With PBEsol, we obtain for a neutral Se-on-S antisite (site 8 of 8) in Hf5S8Se2 in P3m1 (45-atom cell, from the pure elements) (remark: doubtful: it includes the strain energy of another functional's geometry) a formation enthalpy of 0.50 eV. With r2SCAN, we obtain for a neutral B interstitial in Sc4Si3 in I-43d (28-atom cell, Si-rich) a formation enthalpy of 1.01 eV.